aqueous Al-P scission with HCl as the etching species (AlCl₂(H₂O)-PH₂ cluster for AlP), 3 further explicit waters, etchant at 1 mol/L, its parts already together, a path on which the metal first binds the new group
functional: ωB97M-V/C-PCM//B3LYP-D4
remark: this method missed its lab check; the metal has fewer neighbors than in many solids, so may react far more easily than its film; the metal may hold too few waters; ωB97M-V's barriers on metals are below measured ones
effective activation Gibbs energy at 25 °C (maximum rise above the lowest preceding minimum, reactants included): 54.3 kJ mol⁻¹
lg(k/s⁻¹) per bond from Eyring theory at 25 °C and c(preassociated etchant) = 1 mol/L: 3.3

ordered AlSb₀.₇₅As₀.₂₅ in P-43m, Bi_As, an ordered alloy, in the growth that favours it most, with chemical potentials relative to the elements of 0 eV for Bi and -1.22 eV for As
functional: r²SCAN+rVV10 with HSE06 band edges
remark: not checked against measurements
defect formation energy at the valence band maximum (q = 0): -0.12 eV
formation energy with the Fermi level at midgap: -0.12 eV

rutile SnO₂ in P4₂/mnm, antimony hopping between interstitial positions, path: the lowest for long-range travel along one line, charge +3
functional: hybrid DFT (HSE06)
remark: not checked against measurements
lowest eigenvalue of the saddle-point elastic dipole tensor relative to the orientation-averaged ground state (positive for lattice expansion): -22.1 eV
ΔP_2 (ΔP_1 ≤ ΔP_2 ≤ ΔP_3), principal values of the saddle-point elastic dipole minus the orientation-averaged ground-state dipole, positive = expansive: 7.3 eV
largest principal value of the saddle-point elastic dipole tensor relative to the orientationally averaged ground-state dipole tensor (positive for lattice expansion): 10.3 eV

clean nickel (111) surface, ordered monolayer of the carboxylic acid C13H23F3O2 (R-COOH → RCOO* + ½ H2, R = 12,12,12-trifluorododecyl), 4.81 molecules per nm², 1 per cell
functional: rev-vdW-DF2
remark: not checked against measurements; uncertain by about 0.2 μB
adsorption-induced change in the spin magnetic moment of the ferromagnetic slab: 0.2 μB per molecule

dissociation of adsorbed CH₃CH₂I into adsorbed CH₂CH₂I and H on O-precovered Mo(110) (10.7 O atoms per nm²), 1.12 nm² cell
functional: harmonic transition-state theory on r²SCAN+rVV10//rev-vdW-DF2
remark: the same calculation in rev-vdW-DF2 missed its lab check on clean surfaces' barriers; the layer rearranges into a higher form than its reference, and a lower one may exist; the layer rearranges into a lower form than its reference; the layer has a lower arrangement that the search missed; the barrier may be too high, as the path starts above the reactants' lowest state; further bonds break past the saddle
log10(k_rev/s⁻¹) at 300 °C, per site at unit coverages: 4.8

gaseous Te(NHMe)2, name: bis(methylamido)tellurium
functional: binary-encounter-Bethe (BEB) theory on G0W0 levels//ωB97X-D3(BJ)
remark: not checked against measurements
total ionization cross section at an incident electron energy of 8 eV: 0.00367 Å²
total ionization cross section at an incident electron energy of 10 eV: 0.900 Å²
total ionization cross section at an incident electron energy of 12 eV: 2.15 Å²
total ionization cross section at an incident electron energy of 15 eV: 4.16 Å²
total ionization cross section at an incident electron energy of 20 eV: 7.92 Å²
total ionization cross section at an incident electron energy of 30 eV: 13.0 Å²

bare θ-TaN(0001), ending in Ta, surface Ta atom (bonded to 3 N, and to 2 C and 2 O of the adsorbate; 0.1 Å above the adsorbate-free surface's top heavy atom) beside reacted Mo(CO)6 (split into C5MoO5 (on Ta) and CO (on Ta)), coverage 1.12 per nm²
functional: r²SCAN ΔSCF on r²SCAN+rVV10 geometries
remark: its lab check passed, but had no case like this; the surface is metastable, as it has a lower form; other products may be lower
Ta 4f7/2 CLS relative to the substrate component: -0.27 eV
initial-state part of BE(Ta 4f7/2) − BE(substrate Ta 4f7/2): 0.10 eV
final-state contribution to the Ta 4f7/2 core-level shift relative to the substrate peak: -0.37 eV

hydroxylated wurtzite ZnO(0001) surface with 5.6 OH per nm² in bridge sites, surface O atom (bonded to 2 H and Zn; donating an H bond to O; 0.6 Å above the adsorbate-free surface's top heavy atom) beside reacted TaCl5 (split into Cl4Ta (on O and Zn) and Cl (on Zn)), coverage 0.92 per nm²
functional: r²SCAN ΔSCF on r²SCAN+rVV10 geometries
remark: its lab check passed, but had no case like this; the slab has an unscreened polarization field; the slab's own field lowers the top's lines by roughly 0.2 eV against the substrate's; other products may be lower
O 1s binding energy (referenced to the vacuum level of the adsorbate-free surface, calibrated to one measured line): 536.88 eV
O 1s CLS relative to the substrate component: 3.60 eV
initial-state part of BE(O 1s) − BE(substrate O 1s): 1.62 eV

near-interfacial C DB (three back bonds to Si) with added H in a stack of Al₂O₃ on (0001)-face 4H-SiC, 1.0 Å into the 4H-SiC from interface 2, the C face, (000-1), of 4H-SiC against Al2O3
functional: hybrid DFT (HSE06)
remark: one site in one model; a lower structure may be missing; a lower state of another sort isn't counted; this method missed its lab check
reaction energy ΔE for passivation with H₂ molecules as the atom reservoir (ΔE < 0 if exothermic, E_F at midgap in 4H-SiC): -1.83 eV

bare AlN(10-10), ordered monolayer of the phosphonic acid C12H24F3O3P (R-PO(OH)2 → RPO3H* + H*, R = 12,12,12-trifluorododecyl, H* on a surface anion), 4.32 molecules per nm², 2 per cell
functional: BEEF-vdW on rev-vdW-DF2 geometries
remark: this kind of calculation missed its lab check; such changes were mostly too negative; protons moved, so the layer isn't quite the equation's product; the molecules pull a cation off the surface, and may etch it
WF shift vs. uncoated substrate (flat-band vacuum-level step): 0.77 eV

an interstitial O2 molecule in amorphous In-Ga oxide (In:Ga = 1:5), at a site beside a void where it rests at charge 0 as a triplet O2 molecule, with O bonded to no metal, and O bonded to no metal
functional: HSE06 (relaxed in HSE06)
remark: a learned potential made the glass; not checked against measurements, and a related check on crystals missed; one site in one model
defect correlation energy U_eff: 0.67 eV

Si–Cl bond scission by HF₂⁻(aq) in the Si(SiH₃)₃–Cl cluster representing a halogen-etched Si surface, 1 further explicit water, etchant at 1 mol/L, associative path
functional: ωB97M-V/SMD//B3LYP-D4
remark: this method missed its lab check; with so few waters the separated reactants lie too high, so the etchant seems too reactive
ΔG_RC relative to isolated reactants (T = 25 °C): 13.2 kJ mol⁻¹
activation free energy from the separated reactants to the first transition state (Si–F bond formation) at 25 °C: 15.2 kJ mol⁻¹
G_rel of the intermediate (adduct, 25 °C, separated reactants as reference): -13.6 kJ mol⁻¹
ΔG of the product complex vs. separated reactants (25 °C): -22.8 kJ mol⁻¹

non-crystalline In–Ga–Zn oxide with [In]:[Ga]:[Zn] = 3:2:1, Ga atom (bonded to 5 O at 1.87 to 2.01 Å), defect-free, quenched sample 5
functional: r²SCAN with semicore states
remark: such values missed their lab check; a learned potential made the glass
nuclear quadrupole coupling constant C_Q of ⁷¹Ga: -12.3 MHz

monoclinic HfO2 in P21/c, La on Hf's site next to Sc on Hf's site, charge -1, spin 1/2, about C1 symmetry, nucleus: Hf with 7 O at 2.02 to 2.30 Å, 3.82 Å from the atom with the most spin
functional: r²SCAN on HSE06 geometries
remark: this charge is never the stable one; the isotropic part lacks core polarization
¹⁷⁷Hf isotropic hyperfine parameter a_iso: -1.16 MHz
¹⁷⁷Hf anisotropic hyperfine parameter b (A∥ = a + 2b): 2.07 MHz

SiO₂(101) (α-cristobalite, 4.9 single silanols/nm²), band of the Hf-O stretch of OH bonded to Hf (mixed with the motion of the slab's own bonds; the highest in wavenumber of 3 such; one mode per cell) at the reacting site before the step Hf-O-H* + InMe3 → Hf-O-InMe2* + CH4 (earlier: HfCl4 binds at O-H and loses Cl as HCl, then H2O replaces the grafted group's Cl with OH, releasing HCl (three times)), 1.6 nm² cell
functional: r²SCAN+rVV10
remark: not checked against measurements; less sure, as it couples to atoms that were held
absolute IR intensity A per cell (E-field perpendicular to the surface): 98 km/mol

Si0.5Ge0.5(100), with OH on each dimer's Si and H on its Ge, on alternate sides of the row, band of the rock of CH3 bonded to Si (the highest in wavenumber of 3 such; 3 modes per cell) at the reacting site after the step O-H* + SiMe3(NMe2) → O-SiMe3* + HNMe2, 1.2 nm² cell
functional: r²SCAN+rVV10
remark: one random arrangement of the alloy; the product may have lower forms
harmonic vibrational frequency (intensity-weighted average): 867 cm^-1
harmonic frequency with H replaced by D: 744 cm^-1

zinc-blende InP, nearest-neighbor Si_In–Hᵢ pair, charge +1, spin 1/2, about C3v symmetry, nucleus: In with 4 P at 2.54 to 2.55 Å, 2.55 Å from the atom with the most spin, mean of 3 alike
functional: hybrid DFT (HSE06)
remark: this charge is never the stable one
Voronoi spin population of the atom: 0.004 electrons
PAW-sphere s spin population of the atom: -0.002 electrons
N_p↑ − N_p↓ in the atom's PAW sphere: -0.003 electrons
d-orbital spin population in the atom's PAW sphere: 0.004 electrons

amorphous In-Ga oxide (In:Ga = 2:1), 12 O atoms (those within 4 Å of the defect) at an O vacancy (charge 0; the missing O was bonded to 2 In and 1 Ga; nearest metals In at 1.9 Å, In at 2.1 Å, Ga at 2.2 Å, In at 3.6 Å and In at 3.6 Å)
functional: DFT (r2SCAN)
remark: not checked against measurements; a learned potential made the glass; it may ionize in a larger cell
average initial-state O 1s BE shift vs. the same atoms in the defect-free cell: 0.12 eV

Mg_Al at the Σ5 (310)[001] STGB in L1₂ Al₃Sc, most stable site, one solute atom per 1.06 nm²
functional: DFT (r2SCAN)
d_min(Mg-Al) at the Mg solute: 2.77 Å
d_min(Mg-Sc) at the Mg solute: 3.00 Å
net atomic charge of the Mg solute (Bader): 1.45 e
volume of the Voronoi polyhedron around the Mg solute: 18.9 Å^3

a free-standing (001) film of 8 cation layers cut from polar orthorhombic (Pca21) Hf0.5Zr0.5O2, polar axis c, Hf and Zr in alternate planes, with 2 H2O taken up on each face and 1 × (H⁺ taken off on the positive face and H⁺ added on the negative face) per 26 Å² cell
functional: r²SCAN+rVV10
remark: not checked against measurements; rough, as the bare film leaves this phase
cumulative H₂O adsorption energy per cell on the initially bare film (negative if energetically favoured): -6.541 eV

AlP (space group F-43m) doped with 7.6×10²⁰ cm⁻³ Sn occupying 3.12% of the Al sublattice, periodic array of neutral dopants, at the undoped r2SCAN lattice, no spin-orbit coupling
functional: HSE06 on r²SCAN geometries
remark: this method missed its lab check
E_F − E_V: 2.601 eV
optical (conductivity) effective mass of electrons: 0.415 m0
bare plasma frequency ω_p: 1.59 eV

amorphous HfO₂ film on amorphous SiO₂, interstitial H (charge -1; 1.8 Å into the amorphous SiO2 from the interface; nearest its centre are H at 0.0 Å, Hf at 1.8 Å and O at 2.6 Å) in a stack
functional: PBEsol on HSE06 geometries
remark: atoms' shifts narrowly missed their lab check; one small model of the interface
initial-state contribution to the defect-induced O 1s binding-energy shift ΔE_B, averaged over 2 atoms at a distance of 3.7 Å from the defect center: -0.32 eV
initial-state shift in the 2p binding energy of one silicon atom caused by the defect centered 3.7 Å away: -0.45 eV

monoclinic Ga₂O₃, nearest-neighbor F_O–Fe_Ga pair, charge +1, spin 5/2, on the O site with 3 Ga at a mean 1.91 Å and the Ga site with 6 O at a mean 2.00 Å, about C1 symmetry, nucleus: Ga with 4 O at 1.83 to 1.86 Å, 3.35 Å from the atom with the most spin
functional: DD-PBE0 on HSE06 geometries
⁶⁹Ga quadrupole coupling constant: 15.5 MHz
Voronoi spin population of the atom: 0.006 electrons

clean aluminum (111) surface, ordered monolayer of the alcohol C10H5F17O (R-OH → RO* + ½ H2, R = 1H,1H,2H,2H-perfluorodecyl), 2.42 molecules per nm², 1 per cell
functional: rev-vdW-DF2
remark: this kind of calculation missed its lab check
SAM thickness (uncoated surface's top atom to molecules' top atom, H atoms excluded): 10.5 Å